Simulation summary

According to r2SCAN+rVV10, against HSE06's band edges, arsenic replacing selenium (AsSe) in CdSe2O5 in C2/c, No. 15 has an E_C − E_D of 2.82 eV, a defect acceptor level above the valence band edge of 1.90 eV and a deepest defect transition level, from the nearer of the VBM and CBM of 1.90 eV.